Calculated properties

L12 Rh₃Nb was studied in DFT-r2SCAN, where its formation energy per atom equals -0.6 eV atom⁻¹. tetragonal Ni₃Co₃FeMn (P-4m2, tetragonal) (+2% biaxial strain in the (001) plane) was studied in DFT-PBE, where its cell volume per atom equals 11 Å³/atom.